First-principles data

With LAK, we obtain for In4AlAsSb4 [R3m] a density of states within about 0.2 eV of the Fermi level of 0.030 states/eV per atom. With WC, we obtain for TiPt8 [I4/mmm] a density of states within about 0.2 eV of the Fermi level of 0.924 states/eV per atom. With HSE06 hybrid DFT, we obtain for LuAlSn [P-6m2] a density of states within about 0.2 eV of the Fermi level of 0.508 states/eV per atom, an elastic constant C11 of 83.13 GPa, an elastic constant C12 of 89.15 GPa, an elastic constant C13 of 32.14 GPa, an elastic constant C33 of 147.8 GPa and an elastic constant C44 of 57.37 GPa. With r2SCAN meta-GGA, we obtain for beta-MoGe2 a density of states within about 0.2 eV of the Fermi level of 0.156 states/eV per atom and a mean Fermi velocity of 4.218 10⁵ m/s. Calculations on Sc5Co4Ni [P4/mmm] with HISS yield a density of states within about 0.2 eV of the Fermi level of 0.311 states/eV per atom, a spin polarisation near the Fermi level of 19.20 % and a largest spin moment on one atom of 1.570 μB. With OFR2, we obtain for Ga2NP [P3m1] (+2.4% biaxial strain in the (10-10) plane, other dimensions held) (remark: doubtful: the average over energy may be far from the value at the Fermi level itself, and can even change the other way) a density of states within about 0.2 eV of the Fermi level of 0.088 states/eV per atom. Calculations on Zr3Se4Te2 [P-3m1, No. 164] with r2SCAN meta-GGA yield a density of states within about 0.2 eV of the Fermi level of 0.144 states/eV per atom. Calculations on α-FeSi2 (+2% [001] uniaxial strain, lateral dimensions fixed) with DFT-LDA yield a density of states within about 0.2 eV of the Fermi level of 0.398 states/eV per atom, a mean Fermi velocity of 2.542 10⁵ m/s, an energy relative to the unstrained cell of 7.126 meV/atom and a uniaxial stress, positive in tension of 9.332 GPa. Calculations on Au2Co4MnMgN2 [I4/mmm, No. 139] with AM05 yield a density of states within about 0.2 eV of the Fermi level of 0.919 states/eV per atom, a spin polarisation near the Fermi level of -44.53 % and a largest spin moment on one atom of 2.980 μB. Calculations on AlZnPtRu [F-43m, No. 216] with r2SCAN meta-GGA yield a density of states within about 0.2 eV of the Fermi level of 0.276 states/eV per atom, a mean Fermi velocity of 8.319 10⁵ m/s, a Drude plasma energy (mean over directions) of 6.127 eV and a resistivity times mean free path, ρλ (mean over directions) of 11.21 10⁻¹⁶ Ω m². With HSE06 hybrid DFT, we obtain for SnCdSe2 [P4/mmm, No. 123] (fixed PbSnSe2 cell) a density of states within about 0.2 eV of the Fermi level of 0.135 states/eV per atom. With optB88-vdW, we obtain for Pd2Nb [Immm, No. 71] ((100)-plane biaxial strain: -2%) a density of states within about 0.2 eV of the Fermi level of 0.607 states/eV per atom and a mean Fermi velocity of 5.162 10⁵ m/s. Calculations on In4ScLa [P6/mmm, No. 191] with r2SCAN meta-GGA (remark: doubtful) yield a density of states within about 0.2 eV of the Fermi level of 0.420 states/eV per atom and a Drude plasma energy (along c) of 2.772 eV. Calculations on Sc2Pb [P63/mmc] with r2SCAN meta-GGA yield a density of states within about 0.2 eV of the Fermi level of 1.544 states/eV per atom. Calculations on C15 TaCo2 [Fd-3m] with DFT-LDA yield a density of states within about 0.2 eV of the Fermi level of 1.464 states/eV per atom, a spin polarisation near the Fermi level of -6.68 % and a largest spin moment on one atom of 0.168 μB. Calculations on LaAg3Al [Cm] with rev-vdW-DF2 yield a density of states within about 0.2 eV of the Fermi level of 0.490 states/eV per atom. Calculations on AlCu2Rh [P4/mmm, No. 123] with DFT-LDA yield a density of states within about 0.2 eV of the Fermi level of 0.237 states/eV per atom and a mean Fermi velocity of 6.573 10⁵ m/s. Calculations on RbCoSe2 [I-4m2] with DFT-LDA yield a density of states within about 0.2 eV of the Fermi level of 0.905 states/eV per atom. With r2SCAN meta-GGA, we obtain for TlBaLiSb2 [I-4m2, No. 119] (fixed LiBaInSb2 cell) a density of states within about 0.2 eV of the Fermi level of 0.083 states/eV per atom. With DFT-LDA, we obtain for Ti4CAs2N [P-3m1, No. 164] (fixed Ti4CSb2N cell) a density of states within about 0.2 eV of the Fermi level of 0.607 states/eV per atom. Calculations on Pd3Se2 [R32, No. 155] (at 7.5 GPa) with DFT (PBEsol) yield a density of states within about 0.2 eV of the Fermi level of 0.328 states/eV per atom. Calculations on ε-TaN [P-62m, No. 189] (at 6 GPa) with HISS yield a density of states within about 0.2 eV of the Fermi level of 0.058 states/eV per atom. Calculations on Cu2BaAs2 [P4/mmm, No. 123] (fixed BaPd2As2 cell) with HSE06 hybrid DFT yield a density of states within about 0.2 eV of the Fermi level of 0.302 states/eV per atom. With DFT (PBEsol), we obtain for Cd2Al [Cmmm] (on the lattice of Zn2Al) a density of states within about 0.2 eV of the Fermi level of 0.283 states/eV per atom.